Crystal, Symmetry, System, Theory, Remark, Energy relative to the most stable terrace site [eV]
cubic Rh, Fm-3m, "F atom adsorption on the (111) surface, unreconstructed vicinal (332), close-packed B-type steps (triangular microfacet), terrace width 12.3 Å, one F per 8.0 Å of step length, F at a step site bound to 2 step-edge Rh", r²SCAN+rVV10 on rescaled PBEsol geometries, "not checked against measurements; run without spin, though the metal is nearly magnetic", -0.31